Simulation summary

r²SCAN predicts that an O atom (bonded to 1 In, 1 Ga and 1 Zn; 2.96 Å from the defect) at interstitial H (charge -1; as a hydroxyl; nearest metals Zn at 2.5 Å, Ga at 2.5 Å, Zn at 2.5 Å, In at 2.6 Å and In at 2.8 Å) in amorphous In-Ga-Zn oxide (In:Ga:Zn = 3:1:1) (remark: such values missed their lab check; a learned potential made the glass; it may ionize in a larger cell; metals trap two of the electrons, and in HSE06 such forms are almost never as stable as charge +1; includes a lasting rearrangement of the glass) has a quadrupole coupling C_Q of ¹⁷O of 4.64 MHz and a field-gradient asymmetry η of 0.25.
r²SCAN gives an O atom (bonded to 3 Ga at 1.89 to 1.94 Å) (the lower in coupling of 2 such) in am-Ga<sub>2</sub>O<sub>3</sub> (defect-free, quenched sample 3) (remark: such values missed their lab check; a learned potential made the glass) a quadrupole coupling C_Q of ¹⁷O of 5.47 MHz and a field-gradient asymmetry η of 0.71.
r2SCAN with semicore states predicts that an O atom (bonded to 3 In at 2.05 to 2.19 Å) in am-InGaZnO<sub>4</sub> (defect-free, quenched sample 4) (remark: such values missed their lab check; a learned potential made the glass) has a quadrupole coupling C_Q of ¹⁷O of 5.05 MHz.
HSE06 on r2SCAN geometries gives an O atom (bonded to 2 In and 2 Ga; 3.58 Å from the defect) at an O vacancy (charge 0; the missing O was bonded to 3 In and 1 Ga; nearest metals Ga at 1.7 Å, In at 2.0 Å, In at 2.5 Å, In at 2.7 Å and In at 3.2 Å) in amorphous oxide of In and Ga in the atomic ratio 1:1 (remark: such values missed their lab check; a learned potential made the glass; it may ionize in a larger cell) a quadrupole coupling C_Q of ¹⁷O of 2.01 MHz.
LAK on r2SCAN geometries gives an O atom (bonded to 3 In; 3.71 Å from the defect) at interstitial H (charge -1; as a hydroxyl; nearest metals In at 2.7 Å, In at 2.7 Å, In at 2.7 Å, In at 2.8 Å and In at 2.9 Å) in amorphous In-Ga oxide (In:Ga = 3:1) (remark: such values missed their lab check; a learned potential made the glass; it may ionize in a larger cell; metals trap two of the electrons, and in HSE06 such forms are almost never as stable as charge +1) a quadrupole coupling C_Q of ¹⁷O of 4.39 MHz.
HSE06 on r2SCAN geometries gives an O atom (bonded to 4 In at 2.13 to 2.33 Å) in amorphous In-Ga-Zn oxide (In:Ga:Zn = 4:1:1) (defect-free, quenched sample 4) (remark: such values missed their lab check; a learned potential made the glass) a quadrupole coupling C_Q of ¹⁷O of 2.21 MHz.
HSE06 on r2SCAN geometries gives an O atom (bonded to 4 In; 3.47 Å from the defect) at an O vacancy holding two H (charge +2; as one H on metal and a hydroxyl; the missing O was bonded to 4 In; nearest metals In at 2.0 Å, In at 2.3 Å, In at 2.4 Å, In at 3.0 Å and In at 3.7 Å) in am-In<sub>2</sub>O<sub>3</sub> (remark: such values missed their lab check; a learned potential made the glass; the sign means little, as η is near 1) a quadrupole coupling C_Q of ¹⁷O of -2.36 MHz.
HSE06 on r2SCAN geometries predicts that an O atom (bonded to 1 In and 2 Ga; 3.09 Å from the defect) at an O vacancy holding two H (charge 0; as two H on metals; the missing O was bonded to 2 In, 1 Ga and 1 Zn; nearest metals Zn at 1.9 Å, Ga at 2.1 Å, In at 2.5 Å, In at 3.1 Å and In at 3.6 Å) in non-crystalline In–Ga–Zn oxide with [In]:[Ga]:[Zn] = 3:2:1 (remark: such values missed their lab check; a learned potential made the glass; the sign means little, as η is near 1) has a quadrupole coupling C_Q of ¹⁷O of 4.19 MHz.
r²SCAN gives an O atom (bonded to 2 In, 1 Ga and 1 Zn at 1.91 to 2.37 Å) in non-crystalline In–Ga–Zn oxide with [In]:[Ga]:[Zn] = 2:2:1 (defect-free, quenched sample 2) (remark: such values missed their lab check; a learned potential made the glass) a quadrupole coupling C_Q of ¹⁷O of 2.71 MHz and a field-gradient asymmetry η of 0.66.
LAK on r2SCAN geometries predicts that an O atom (bonded to 2 In and 2 Zn; 2.60 Å from the defect) at an O vacancy holding one H (charge +1; as H on metal; the missing O was bonded to 2 Ga and 1 Zn; nearest metals Ga at 1.7 Å, Ga at 1.9 Å, Zn at 2.0 Å, In at 3.2 Å and Zn at 3.4 Å) in non-crystalline In–Ga–Zn oxide with [In]:[Ga]:[Zn] = 1:1:2 (remark: such values missed their lab check; a learned potential made the glass) has a quadrupole coupling C_Q of ¹⁷O of 1.72 MHz.
HSE06 on r2SCAN geometries predicts that an O atom (neighbours In at 2.14 Å (which has 5 O), In at 2.14 Å (5 O), In at 2.20 Å (5 O), Zn at 2.33 Å (4 O); 2.58 Å from the defect) at an O vacancy holding two H (charge 0; as two H on metals; the missing O was bonded to 3 In; nearest metals In at 2.0 Å, In at 2.4 Å, In at 2.5 Å, In at 2.6 Å and In at 3.1 Å) in non-crystalline In–Ga–Zn oxide with [In]:[Ga]:[Zn] = 5:1:6 (remark: such values missed their lab check; a learned potential made the glass; includes a lasting rearrangement of the glass) has a quadrupole coupling C_Q of ¹⁷O of -2.47 MHz and a field-gradient asymmetry η of 0.18.
r²SCAN gives an O atom (bonded to 1 In and 2 Ga at 1.83 to 2.02 Å) in non-crystalline In–Ga–Zn oxide with [In]:[Ga]:[Zn] = 1:4:1 (defect-free, quenched sample 1) (remark: such values missed their lab check; a learned potential made the glass) a quadrupole coupling C_Q of ¹⁷O of 5.10 MHz and a field-gradient asymmetry η of 0.59.
LAK on r2SCAN geometries predicts that an O atom (bonded to 2 In and 2 Zn; 3.11 Å from the defect) at an O vacancy holding one H (charge -1; as H on metal; the missing O was bonded to 3 In; nearest metals In at 2.1 Å, In at 2.1 Å, In at 2.3 Å, In at 3.5 Å and Zn at 3.5 Å) in amorphous oxide of In and Zn in the atomic ratio 1:5 (remark: such values missed their lab check; a learned potential made the glass; it may ionize in a larger cell; metals trap two of the electrons, and in HSE06 such forms are almost never as stable as charge +1; the sign means little, as η is near 1) has a quadrupole coupling C_Q of ¹⁷O of -1.51 MHz.
r²SCAN predicts that an O atom (bonded to 1 In, 1 Ga and 1 Zn; 1.89 Å from the defect) at interstitial H (charge +1; as a hydroxyl; nearest metals Ga at 2.4 Å, In at 2.7 Å, In at 2.8 Å, Ga at 2.9 Å and Zn at 3.0 Å) in non-crystalline In–Ga–Zn oxide with [In]:[Ga]:[Zn] = 2:1:1 (remark: such values missed their lab check; a learned potential made the glass) has a quadrupole coupling C_Q of ¹⁷O of 2.96 MHz and a field-gradient asymmetry η of 0.74.
r²SCAN gives an O atom (bonded to 1 Ga and 3 Zn at 1.91 to 2.23 Å) in non-crystalline In–Ga–Zn oxide with [In]:[Ga]:[Zn] = 1:3:2 (defect-free, quenched sample 5) (remark: such values missed their lab check; a learned potential made the glass; the sign means little, as η is near 1) a quadrupole coupling C_Q of ¹⁷O of -2.01 MHz and a field-gradient asymmetry η of 0.93.
LAK on r2SCAN geometries gives an O atom (bonded to 3 In and 1 Ga; 3.78 Å from the defect) at an O vacancy (charge 0; the missing O was bonded to 3 In and 1 Zn; nearest metals In at 1.7 Å, In at 2.1 Å, Zn at 2.4 Å, In at 2.7 Å and Zn at 3.1 Å) in amorphous In-Ga-Zn oxide (In:Ga:Zn = 4:2:3) (remark: such values missed their lab check; a learned potential made the glass; it may ionize in a larger cell) a quadrupole coupling C_Q of ¹⁷O of 2.84 MHz.
r2SCAN with semicore states gives an O atom (bonded to 3 In and 1 Zn at 1.97 to 2.28 Å) in non-crystalline In–Ga–Zn oxide with [In]:[Ga]:[Zn] = 5:1:3 (defect-free, quenched sample 4) (remark: such values missed their lab check; a learned potential made the glass) a quadrupole coupling C_Q of ¹⁷O of 2.30 MHz.
LAK on r2SCAN geometries predicts that an O atom (bonded to 2 Ga and 1 Zn; 3.82 Å from the defect) at interstitial H (charge -1; as a hydroxyl; nearest metals Ga at 2.4 Å, Zn at 2.4 Å, Ga at 2.7 Å, Ga at 2.8 Å and Ga at 2.8 Å) in amorphous oxide of Ga and Zn in the atomic ratio 1:1 (remark: such values missed their lab check; a learned potential made the glass; metals trap two of the electrons, and in HSE06 such forms are almost never as stable as charge +1; includes a lasting rearrangement of the glass) has a quadrupole coupling C_Q of ¹⁷O of 3.69 MHz.
r²SCAN predicts that an O atom (bonded to 3 In and 1 Zn; 3.95 Å from the defect) at an O vacancy (charge 0; the missing O was bonded to 2 In and 1 Zn; nearest metals In at 1.7 Å, In at 1.9 Å, Zn at 2.1 Å, In at 3.4 Å and In at 3.5 Å) in non-crystalline In–Ga–Zn oxide with [In]:[Ga]:[Zn] = 10:1:1 (remark: such values missed their lab check; a learned potential made the glass; it may ionize in a larger cell) has a quadrupole coupling C_Q of ¹⁷O of -1.55 MHz and a field-gradient asymmetry η of 0.77.
LAK on r2SCAN geometries gives an O atom (bonded to 1 In, 1 Ga and 2 Zn; 3.46 Å from the defect) at an O vacancy holding one H (charge -1; as H on metal; the missing O was bonded to 2 Ga and 2 Zn; nearest metals Ga at 1.3 Å, Zn at 1.8 Å, Zn at 2.0 Å, Zn at 3.1 Å and Ga at 3.6 Å) in non-crystalline In–Ga–Zn oxide with [In]:[Ga]:[Zn] = 1:3:6 (remark: such values missed their lab check; a learned potential made the glass; metals trap two of the electrons, and in HSE06 such forms are almost never as stable as charge +1; includes a lasting rearrangement of the glass; the sign means little, as η is near 1) a quadrupole coupling C_Q of ¹⁷O of 1.06 MHz.
r²SCAN gives an O atom (bonded to 1 In and 3 Zn at 1.90 to 2.37 Å) in amorphous oxide of In and Zn in the atomic ratio 1:2 (defect-free, quenched sample 2) (remark: such values missed their lab check; a learned potential made the glass) a quadrupole coupling C_Q of ¹⁷O of -2.99 MHz and a field-gradient asymmetry η of 0.50.
HSE06 on r2SCAN geometries gives an O atom (bonded to 4 Zn; 3.80 Å from the defect) at an O vacancy holding one H (charge -1; as H on metal; the missing O was bonded to 1 In and 3 Zn; nearest metals Zn at 1.9 Å, Zn at 2.0 Å, Zn at 2.1 Å, In at 2.1 Å and Zn at 3.0 Å) in amorphous oxide of In and Zn in the atomic ratio 1:3 (remark: such values missed their lab check; a learned potential made the glass; it may ionize in a larger cell; metals trap two of the electrons, and in HSE06 such forms are almost never as stable as charge +1; the sign means little, as η is near 1) a quadrupole coupling C_Q of ¹⁷O of -2.43 MHz.
LAK on r2SCAN geometries gives an O atom (bonded to 1 In, 1 Ga and 2 Zn; 3.90 Å from the defect) at interstitial H (charge -1; as a hydroxyl; nearest metals Zn at 2.4 Å, Zn at 2.5 Å, In at 2.6 Å, In at 2.6 Å and In at 2.7 Å) in non-crystalline In–Ga–Zn oxide with [In]:[Ga]:[Zn] = 2:1:3 (remark: such values missed their lab check; a learned potential made the glass; metals trap two of the electrons, and in HSE06 such forms are almost never as stable as charge +1; includes a lasting rearrangement of the glass) a quadrupole coupling C_Q of ¹⁷O of 2.03 MHz.